- orthorhombic LuSCl in Pmmn, orbitals: Cl Lu S: r2SCAN+rVV10 share of Lu f at the bottom of a free layer's empty states 0.0 %, proportion of sulfur s states at the bottom of the conduction band of a free-standing single layer 0.0 %, S p contribution to the monolayer conduction band minimum 5 %